First-principles data

We ran PET-OMAD-S (machine-learned potential) on Ta2NbMo9 (space group Immm) and found that its formation enthalpy is -0.10 eV/atom.
We ran r2SCAN on La<sub>6</sub>RhSn<sub>2</sub> (space group No. 189) and found that its formation enthalpy is -0.67 eV/atom.
When Mg4NbRh5 (space group P4/mmm) is calculated with PBEsol, the formation enthalpy is -0.44 eV/atom.
We ran r2SCAN-L on CuPSe (space group No. 62) (remark: doubtful: it includes the strain energy of another functional's geometry) and found that its formation enthalpy is -0.15 eV/atom.
When ZrTiNbN<sub>3</sub> (space group No. 107) is calculated with PBEsol, the formation enthalpy is -1.68 eV/atom.
When TaWS3Se (space group Cm) is calculated with vdW-DF3-opt1, the formation enthalpy is -1.00 eV/atom.
We ran PBEsol on Au<sub>6</sub>CuAl<sub>2</sub> (space group No. 69) and found that its formation enthalpy is -0.26 eV/atom.
When Au<sub>4</sub>InBi (space group No. 63) is calculated with r2SCAN+SOC (remark: doubtful: it includes the strain energy of another functional's geometry), the formation enthalpy is -0.01 eV/atom.
When Mn<sub>2</sub>CoAl<sub>2</sub>B<sub>2</sub> (space group No. 65) is calculated with HSE06 (remark: doubtful: it includes the strain energy of another functional's geometry), the formation enthalpy is -0.06 eV/atom.
When BaSb2B2O7 (space group R32) is calculated with MACE-MPA-0+D3(BJ) (machine-learned potential), the formation enthalpy is -2.31 eV/atom.
When Ca<sub>3</sub>Ir<sub>4</sub>Sn<sub>4</sub> (space group No. 217) is calculated with optB88-vdW (remark: doubtful: it includes the strain energy of another functional's geometry), the formation enthalpy is -0.33 eV/atom.
We ran MACE-MPA-0 (machine-learned potential) on Cu3NiTe2Se2 (space group Cmm2) and found that its formation enthalpy is -0.13 eV/atom.